DFT results

Q: What does r²SCAN with HSE06's shift give for amorphous indium-arsenic-selenium (15 at.% In, 37 at.% As and 48 at.% Se) (remark: a learned potential made the glass)?
A: The n (λ = 1550 nm) is 3.104.

Task: estimate the r²SCAN with HSE06's shift result for amorphous germanium-arsenic-selenium (35 at.% Ge, 9 at.% As and 56 at.% Se) (remark: a learned potential made the glass).
Answer: n (λ = 1550 nm) 2.843

Task: estimate the r²SCAN with HSE06's shift result for amorphous As35Te53S12 (remark: a learned potential made the glass).
Answer: n (λ = 1550 nm) 4.117

Q: What does r²SCAN with HSE06's shift give for amorphous indium-arsenic-tellurium-selenium (8 at.% In, 20 at.% As, 26 at.% Te and 46 at.% Se) (remark: a learned potential made the glass)?
A: The n (λ = 1550 nm) is 3.079.

Task: estimate the r²SCAN with HSE06's shift result for amorphous germanium-antimony-tellurium-sulfur (6 at.% Ge, 16 at.% Sb, 71 at.% Te and 7 at.% S) (remark: a learned potential made the glass).
Answer: n (λ = 1550 nm) 4.749

Task: estimate the r²SCAN with HSE06's shift result for amorphous germanium-antimony-tellurium-sulfur (23 at.% Ge, 15 at.% Sb, 53 at.% Te and 9 at.% S) (remark: a learned potential made the glass).
Answer: n (λ = 1550 nm) 4.397

Q: What does r²SCAN with HSE06's shift give for amorphous antimony-tellurium-selenium (11 at.% Sb, 55 at.% Te and 34 at.% Se) (remark: a learned potential made the glass)?
A: The n (λ = 1550 nm) is 4.424.

Task: estimate the r²SCAN with HSE06's shift result for amorphous silicon-antimony-tellurium-selenium (50 at.% Si, 11 at.% Sb, 20 at.% Te and 19 at.% Se) (remark: a learned potential made the glass).
Answer: n (λ = 1550 nm) 3.198

Q: What does r²SCAN with HSE06's shift give for amorphous arsenic-tellurium-selenium-sulfur (45 at.% As, 17 at.% Te, 33 at.% Se and 5 at.% S) (remark: a learned potential made the glass)?
A: The n (λ = 1550 nm) is 3.185.

Task: estimate the r²SCAN with HSE06's shift result for amorphous Ge45Se36Te19 (remark: a learned potential made the glass).
Answer: n (λ = 1550 nm) 3.616

Q: What does r²SCAN with HSE06's shift give for amorphous germanium-arsenic-selenium-sulfur (24 at.% Ge, 30 at.% As, 20 at.% Se and 26 at.% S) (remark: a learned potential made the glass)?
A: The n (λ = 1550 nm) is 2.819.

Q: What does r²SCAN with HSE06's shift give for amorphous arsenic-antimony-selenium (9 at.% As, 49 at.% Sb and 42 at.% Se) (remark: a learned potential made the glass)?
A: The n (λ = 1550 nm) is 4.054.

Q: What does r²SCAN with HSE06's shift give for amorphous indium-germanium-antimony-selenium (16 at.% In, 25 at.% Ge, 20 at.% Sb and 39 at.% Se) (remark: a learned potential made the glass)?
A: The n (λ = 1550 nm) is 4.313.

Q: What does r²SCAN with HSE06's shift give for amorphous germanium-tellurium-sulfur (20 at.% Ge, 58 at.% Te and 22 at.% S) (remark: a learned potential made the glass)?
A: The n (λ = 1550 nm) is 4.033.

Q: What does r²SCAN with HSE06's shift give for amorphous silicon-selenium (18 at.% Si and 82 at.% Se) (remark: a learned potential made the glass)?
A: The n (λ = 1550 nm) is 2.333.

Task: estimate the r²SCAN with HSE06's shift result for amorphous indium-germanium-tellurium (14 at.% In, 22 at.% Ge and 64 at.% Te) (remark: a learned potential made the glass).
Answer: n (λ = 1550 nm) 4.270

Task: estimate the r²SCAN with HSE06's shift result for amorphous arsenic-antimony-tellurium-selenium (6 at.% As, 38 at.% Sb, 20 at.% Te and 36 at.% Se) (remark: a learned potential made the glass).
Answer: n (λ = 1550 nm) 3.884

Q: What does r²SCAN with HSE06's shift give for amorphous As30Ge30Te40 (remark: a learned potential made the glass)?
A: The n (λ = 1550 nm) is 4.324.

Task: estimate the r²SCAN with HSE06's shift result for amorphous antimony-tellurium (54 at.% Sb and 46 at.% Te) (remark: a learned potential made the glass).
Answer: n (λ = 1550 nm) 5.576

Task: estimate the r²SCAN with HSE06's shift result for amorphous Ge43Se40S17 (remark: a learned potential made the glass).
Answer: n (λ = 1550 nm) 2.928

Task: estimate the r²SCAN with HSE06's shift result for amorphous arsenic-tellurium-selenium (15 at.% As, 19 at.% Te and 66 at.% Se) (remark: a learned potential made the glass).
Answer: n (λ = 1550 nm) 3.168

Q: What does r²SCAN with HSE06's shift give for amorphous indium-silicon-selenium (17 at.% In, 19 at.% Si and 64 at.% Se) (remark: a learned potential made the glass)?
A: The n (λ = 1550 nm) is 2.364.

Task: estimate the r²SCAN with HSE06's shift result for amorphous indium-germanium-tellurium-selenium (6 at.% In, 9 at.% Ge, 19 at.% Te and 66 at.% Se) (remark: a learned potential made the glass).
Answer: n (λ = 1550 nm) 3.083

Task: estimate the r²SCAN with HSE06's shift result for amorphous germanium-arsenic-tellurium (5 at.% Ge, 29 at.% As and 66 at.% Te) (remark: a learned potential made the glass).
Answer: n (λ = 1550 nm) 4.445